[mBJ] ordered Ba1.5Sr0.5ZrO4 (Amm2, #38), -1.5% axial strain in the [001] direction (remark: doubtful): harmonic average of the effective mass of holes over crystal directions = 2.086 mₑ
[r²SCAN] SnSi5 (P21/m, #11), (001)-plane biaxial strain: +2%: harmonic average of the effective mass of holes over crystal directions = 0.229 mₑ, E(ε) − E(0) = 10.32 meV/atom, ⟨σ_∥⟩ (tension positive) = 3.614 GPa
[PBE+D3(BJ)] W2S3Se (Cm), at 4 GPa: harmonic average of the effective mass of holes over crystal directions = 0.564 mₑ
[rSCAN] Sc2In2YN5 (R3m, #160): harmonic average of the effective mass of holes over crystal directions = 0.432 mₑ